Formula, Case, Method, Remark, Result
a-InGaZnO4, "O atom (bonded to 2 Ga and 1 Zn; 3.47 Å from the defect) at interstitial H (charge -1; as H on metal; nearest metals Zn at 1.7 Å, Ga at 1.7 Å, Ga at 3.1 Å, In at 3.4 Å and In at 3.4 Å)", HSE06 on r²SCAN geometries, such values missed their lab check; a learned potential made the glass; usually not the lowest form at this charge; includes a lasting rearrangement of the glass, quadrupole coupling C_Q of ¹⁷O 4.96 MHz
amorphous In-Ga-Zn oxide (In:Ga:Zn = 1:1:4), "O atom (bonded to 4 Zn; 3.65 Å from the defect) at an O vacancy holding one H (charge +1; as H on metal; the missing O was bonded to 2 Ga and 1 Zn; nearest metals Zn at 1.9 Å, Ga at 1.9 Å, Ga at 1.9 Å, Ga at 3.2 Å and Ga at 3.4 Å)", r2SCAN, "such values missed their lab check; a learned potential made the glass; the sign means little, as η is near 1", quadrupole coupling C_Q of ¹⁷O 2.78 MHz; field-gradient asymmetry η 0.98
amorphous indium gallium zinc oxide with an atomic ratio of In:Ga:Zn = 2:1:1, "O atom (bonded to 2 In and 2 Zn; 2.72 Å from the defect) at an O vacancy (charge 0; the missing O was bonded to 2 In, 1 Ga and 1 Zn; nearest metals Ga at 1.7 Å, In at 2.0 Å, In at 2.2 Å, Zn at 2.2 Å and Zn at 3.1 Å)", LAK on r²SCAN geometries, such values missed their lab check; a learned potential made the glass; it may ionize in a larger cell, quadrupole coupling C_Q of ¹⁷O -1.59 MHz
amorphous indium gallium zinc oxide with an atomic ratio of In:Ga:Zn = 2:2:1, "O atom (bonded to 3 In and 1 Zn; 3.16 Å from the defect) at interstitial H (charge +1; as a hydroxyl; nearest metals Ga at 2.4 Å, In at 2.6 Å, In at 2.7 Å, In at 3.0 Å and Ga at 3.3 Å)", r2SCAN, such values missed their lab check; a learned potential made the glass; includes a lasting rearrangement of the glass, quadrupole coupling C_Q of ¹⁷O -2.82 MHz; field-gradient asymmetry η 0.21
amorphous In-Ga oxide (In:Ga = 1:5), "O atom (bonded to 1 In and 2 Ga; 3.70 Å from the defect) at an O vacancy holding one H (charge +1; as H on metal; the missing O was bonded to 1 In and 3 Ga; nearest metals Ga at 2.0 Å, In at 2.3 Å, Ga at 2.4 Å, Ga at 2.9 Å and In at 3.6 Å)", HSE06 on r²SCAN geometries, such values missed their lab check; a learned potential made the glass, quadrupole coupling C_Q of ¹⁷O 5.93 MHz
amorphous In-Zn oxide (In:Zn = 1:5), "O atom (bonded to 3 In; 3.13 Å from the defect) at interstitial H (charge -1; as a hydroxyl; nearest metals Zn at 2.4 Å, Zn at 2.5 Å, In at 2.6 Å, Zn at 2.7 Å and In at 2.9 Å)", LAK on r²SCAN geometries, "such values missed their lab check; a learned potential made the glass; it may ionize in a larger cell; metals trap two of the electrons, and in HSE06 such forms are almost never as stable as charge +1", quadrupole coupling C_Q of ¹⁷O 3.56 MHz
amorphous indium gallium zinc oxide with an atomic ratio of In:Ga:Zn = 3:1:2, "O atom (bonded to 3 In and 1 Zn; 3.23 Å from the defect) at interstitial H (charge -1; as a hydroxyl; nearest metals In at 2.6 Å, In at 2.7 Å, In at 3.0 Å, In at 3.0 Å and In at 3.1 Å)", r2SCAN, "such values missed their lab check; a learned potential made the glass; the structure isn't a minimum in HSE06; it may ionize in a larger cell; metals trap two of the electrons, and in HSE06 such forms are almost never as stable as charge +1; includes a lasting rearrangement of the glass", quadrupole coupling C_Q of ¹⁷O 3.21 MHz; field-gradient asymmetry η 0.78
amorphous In-Ga oxide (In:Ga = 3:1), "O atom (bonded to 3 In; 2.78 Å from the defect) at an O vacancy holding two H (charge 0; as two H on metals; the missing O was bonded to 3 In; nearest metals In at 1.9 Å, In at 2.1 Å, In at 2.1 Å, In at 3.7 Å and In at 3.7 Å)", r2SCAN, such values missed their lab check; a learned potential made the glass, quadrupole coupling C_Q of ¹⁷O 6.13 MHz; field-gradient asymmetry η 0.17
amorphous In2O3, "O atom (bonded to 4 In; 2.84 Å from the defect) at an O vacancy holding one H (charge +1; as H on metal; the missing O was bonded to 4 In; nearest metals In at 2.0 Å, In at 2.5 Å, In at 2.6 Å, In at 3.0 Å and In at 3.7 Å)", LAK on r²SCAN geometries, such values missed their lab check; a learned potential made the glass, quadrupole coupling C_Q of ¹⁷O 2.28 MHz